Computed values

Task: estimate the HSE06 ΔSCF on r2SCAN+rVV10 geometries result for a surface Hf atom (bonded to 6 O, and to N of the adsorbate; 1.6 Å below the adsorbate-free surface's top heavy atom) beside intact adsorbed pyridine on hydroxylated monoclinic HfO2(-111), with 2.3 terminal OH and 2.3 bridging OH per nm² (coverage 0.76 per nm²) (remark: its lab check passed, but had no case like this; less sure for a transition metal in a compound).
Answer: binding energy offset of the hafnium 4f7/2 photoemission peak from the substrate's own peak 0.22 eV

Q: What does rev-vdW-DF2 give for the band of the symmetric C-H stretch of CH3 bonded to Si (3 modes per cell) at the reacting site after the step Si-H* + SiMe3(NMe2) → Si-SiMe3* + HNMe2 on H-passivated Si(110) surface with one H bonded to each top-layer Si (1.3 nm² surface cell) (remark: the product may have lower forms)?
A: The harmonic freq. (intensity-weighted avg.) is 2928 cm⁻¹.

Task: estimate the optB88-vdW//rev-vdW-DF2 result for the dissociation of adsorbed CH2NH2 into adsorbed CH2NH and H on Ru(10-11) (remark: not checked against measurements).
Answer: surface reaction energy ΔE, each adsorbate in its own cell -0.53 eV

Task: estimate the ωB97M-V//r2SCAN+rVV10 result for CF4 on α-quartz SiO2(0001) with 9.7 geminal silanols per nm² (non-dissociative adsorption, θ = 0.70 nm⁻²) (remark: the same calculation in r2SCAN+rVV10 missed its lab check).
Answer: adsorption energy, negative when adsorption is favourable -0.21 eV

Task: estimate the transition-state theory on optB88-vdW//r2SCAN+rVV10 result for the reaction MoO2Cl2 → MoO2Cl* + Cl* at a full inhibitor layer of C6H6 (bound by C6H6 → C6H5* + ½ H2; 2.6 per nm²), less one molecule per cell, on bare molybdenum(110) (A = 1.54 nm², P = 10 Pa) (remark: not checked against measurements; the product can fall back, so it assumes a further step that takes 1 s; with estimated vibrations).
Answer: log10(net TOF / s⁻¹) at 250 °C, without competing reactions -1.2, log10(net TOF / s⁻¹) at 400 °C, without competing reactions -0.9 and log10(net TOF / s⁻¹) at 550 °C, without competing reactions -0.7

Q: What does DFT-r2SCAN give for a Li substitutional on Zn paired with a Sn substitutional on Ga in InGaZnO4 (indium gallium zinc oxide) (P2/m) (cation-ordered structure, lowest-energy configuration for each charge state) (remark: not checked against measurements)?
A: The lowest principal value of the force dipole tensor at defect charge q = 0 (positive when it dilates the crystal) is 5.5 eV, the P2 (q = 0), elastic dipole tensor eigenvalue with P1 ≤ P2 ≤ P3 (positive for expansion) is 5.8 eV and the elastic dipole tensor, max. principal value (q = 0, > 0 for expansion) is 6.0 eV.

Q: What does ωB97M-V//ωB97X-D3(BJ) give for gaseous InH2(OEt) (name: ethoxodihydridoindium)?
A: The cation relaxation energy (E_relaxed − E_neutral geometry) is -0.78 eV and the negative-ion energy change on relaxing from the neutral's geometry is -0.57 eV.